Crystal & Space group & Case & Theory & Remark & Result \\
\hline
silicon carbide (SiC) & F-43m, cubic & O_i at the Si core of the Lomer edge dislocation, Burgers vector 1/2⟨110⟩, line along ⟨110⟩, glide plane (001), core structure: 5/7 ring, one defect per 12.3 Å of line & HSE06 on r²SCAN geometries & not checked against measurements; the crystal between the cell's cores is strongly sheared & equilibrium charge state q at the dislocation core for E$_F$ = E$_{VBM}$ + E$_g$/2 0.00 e; lowest-formation-energy charge state in the bulk crystal, E$_F$ at midgap 0.00 e \\
cadmium telluride (CdTe) & F-43m, cubic & substitutional In on the Cd site at the Cd-core 30° Shockley partial, Burgers vector 1/6⟨112⟩, line along ⟨110⟩, glide plane (111), core structure: glide set, unreconstructed, one defect per 18.5 Å of line & HSE06 on r²SCAN geometries & not checked against measurements & equilibrium charge state q at the dislocation core for E$_F$ = E$_{VBM}$ + E$_g$/2 1 e; lowest-formation-energy charge state in the bulk crystal, E$_F$ at midgap 1 e \\
gallium nitride (GaN) & P6$_3$mc, hexagonal & interstitial beryllium at an a-type threading edge dislocation (TED), Burgers vector 1/3⟨11-20⟩, line along [0001], glide plane (1-100), core structure: 5/7 ring, one defect per 10.4 Å of line & HSE06 on r²SCAN geometries & not checked against measurements & most stable charge state at the dislocation core with the Fermi level 51% of the way up the gap 0.00 e; most stable charge state in the bulk with the Fermi level 51% of the way up the gap 2 e \\
Si & Fd-3m & Cd on Si's site at the perfect 60° dislocation, Burgers vector 1/2⟨110⟩, line along ⟨110⟩, glide plane (111), core structure: glide set, with a 5/7 ring and its core atoms paired along the line, one defect per 15.4 Å of line & HSE06 on r²SCAN geometries & not checked against measurements & equilibrium charge state q at the dislocation core for E$_F$ = E$_{VBM}$ + E$_g$/2 -1 e; lowest-formation-energy charge state in the bulk crystal, E$_F$ at midgap -1 e; charge transition level ε(0/-1) at the dislocation core, relative to the bulk VBM 0.28 eV; (+1/0) transition level above the bulk valence band maximum for the defect in bulk material 0.20 eV; (0/-1) transition level above the bulk valence band maximum for the defect in bulk material 0.47 eV; (-1/-2) transition level above the bulk valence band maximum for the defect in bulk material 0.83 eV \\